DFT results

Ni21Zn2B20 [No. 139]; r2SCAN meta-GGA; states at the Fermi level per eV per atom of its element (Ni 3d): 0.39; states at the Fermi level per eV per atom of its element (Zn 3d): 0.005; states at the Fermi level per eV per atom of its element (B 2p): 0.14